DFT results

formula  symmetry  system  experimental value  theory  remark  result
cassiterite (SnO$_2$)  -  -  density = 6.95 g/cm³ (298 K), a = 4.761, c = 3.201 Å (tetragonal, polycrystal, minority phase in sintered SnTe pellet, powder XRD Rietveld)  r²SCAN  -  density 6.868 g/cm³; mean distance to the nearest neighbour 2.062 Å; lattice constant a 4.766 Å; lattice constant c 3.208 Å; mean distance from the Sn site to its 6 nearest neighbours 2.067 Å
CsCuSe$_2$  Cmcm  -  -  PBE+D3  -  electron effective mass 0.52 m_e
h-BN  P6$_3$/mmc  -0.75% biaxial strain in the (0001) plane  -  non-SCC DFTB+LJ (tight binding)  -  electron effective mass 0.56 m_e
TiTa$_5$Ru$_6$  P2/m  at 6 GPa  -  r²SCAN  -  lattice constant a 5.374 Å; lattice constant b 4.330 Å; lattice constant c 7.892 Å; density 14.17 g/cm³; mean distance to the nearest neighbour 2.624 Å; shortest distance from Ta to its first shell of neighbours 2.609 Å
ScHO$_2$  Cmc2$_1$  at 2 GPa  -  HSE  -  computed smallest direct gap 6.240 eV
CdGe2SiS5  Cm  -  -  GGA-PBE  doubtful: the gap is so narrow that the bands may be inverted  hole mass (harmonic mean over directions) 0.361 m_e
ScInSe$_2$Te  -  atomically thin sheet  -  GGA-PBEsol  doubtful  electron affinity 5.37 eV
PtPdNi$_2$Si$_4$  Pm  +1.2% biaxial strain in the (100) plane  -  GGA-PBEsol  -  density of states within about 0.4 eV of the Fermi level 0.289 states/eV per atom; energy relative to the unstrained cell 3.680 meV/atom; mean in-plane stress, positive in tension 3.549 GPa